PET-OMAD-S (machine-learned potential) run on SnLaCuAsP [Cm] (remark: without LO-TO splitting) finished: highest zone-center phonon frequency = 283 cm-1
GGA-PBEsol run on Co4Pd4Fe [C2/m] finished: net magnetic moment = 1.30 μB/atom
PET-OMat-S (machine-learned potential) run on Al3Ni2Ir3Ti2 [P4mm] finished: bulk modulus = 195 GPa
MACE-MPA-0 (machine-learned potential) run on FeCu7 [Fm-3m] (remark: not the ground state) finished: volume = 12.1 Å³/atom
SevenNet-0 (machine-learned potential) run on Pb2ZrO2Se2 [I4/mmm] finished: bulk modulus = 75 GPa
HSE06 hybrid DFT run on Cd4S2SeTe [P-4m2] (remark: doubtful) finished: hole mass (harmonic mean over directions) = 0.329 m_e
r2SCAN meta-GGA run on Ag2CuPO4 [P1], +0.8% uniaxial strain along [001] finished: mean electron effective mass = 0.93 m_e
GGA-PBEsol run on CaLaIrZn [Amm2] finished: density of states within about 0.2 eV of the Fermi level = 0.697 states/eV per atom, mean Fermi velocity = 3.479 10⁵ m/s, shear modulus (Hill average) = 26.55 GPa, Young's modulus (Hill average) = 69.85 GPa, Poisson's ratio (Hill average) = 0.315, longitudinal speed of sound in a polycrystal = 3.588 km/s
GGA-PBEsol run on KC2N2I [C2/m], +1% uniaxial strain along [010] finished: energy relative to the unstrained cell = 0.036 meV/atom, uniaxial stress, positive in tension = 0.078 GPa
TASK run on C20H10Br8O4 [P-1] finished: hole mass (harmonic mean over directions) = 2.187 m_e
GGA-PBEsol run on Ga4Pd4La3 [Immm] finished: lowest optical phonon at the zone centre (negative if imaginary) = 36.67 cm⁻¹
MACE-MPA-0 (machine-learned potential) run on CuBaSi [P63/mmc] finished: volume = 25.4 Å³/atom
DFT-LDA run on HfCaO3 [R-3] finished: mean electron effective mass = 0.54 m_e
OFR2 run on NiMoTi2 [Fm-3m] finished: calculated band gap = 0.00 eV
PBEsol+SOC run on MnLaSbO6 [P312] finished: largest spin moment on one atom = 2.691 μB, largest orbital moment on one atom, in size = 0.022 μB
BEEF-vdW run on NiAu5Ir4 [P4/mmm] finished: calculated band gap = 0.00 eV